Computed values

At the r2SCAN+rVV10 level, a freestanding (1̄11)-oriented monoclinic HfO₂ (P21/c) thin film with a thickness of 3 cation layers (each surface carrying 4 added H₂O per 44 Å²) (remark: not checked against measurements) shows a vertical distance from cation layer 1 to cation layer 2, counted from the surface and averaged over the upper and lower faces of 3.129 Å.
At the r2SCAN+rVV10 level, a free-standing (112) film of 8 cation layers cut from tetragonal (P42/nmc) Hf0.5Zr0.5O2 (indexed on a 3.6 × 3.6 × 5.2 Å cell, Hf and Zr in alternate planes, with 2 H2O taken up on each face per 37 Å² cell) (remark: not checked against measurements; it may have no barrier to the lower form; sensitive to the arrangement of H; only metastable) shows a cation sublattice layer spacing L1–L2 (L1 at the face with the higher vacuum level E_vac) of 1.693 Å, a cation sublattice layer spacing L2–L3 (L1 at the face with the higher vacuum level E_vac) of 1.912 Å, a cation sublattice layer spacing L3–L4 (L1 at the face with the higher vacuum level E_vac) of 1.786 Å, a cation sublattice layer spacing L4–L5 (L1 at the face with the higher vacuum level E_vac) of 1.828 Å, a cation sublattice layer spacing L5–L6 (L1 at the face with the higher vacuum level E_vac) of 1.801 Å and a cation sublattice layer spacing L6–L7 (L1 at the face with the higher vacuum level E_vac) of 1.888 Å.